Calculated properties

Task: estimate the r2SCAN with semicore states result for an O atom (bonded to 2 Ga and 1 Zn at 1.83 to 2.00 Å) in low-density amorphous InGaZnO4 (4.75 g/cm³) (pristine, quenched model 3) (remark: such values missed their lab check; a learned potential made the glass).
Answer: ¹⁷O quadrupole coupling constant (C_Q) 5.81 MHz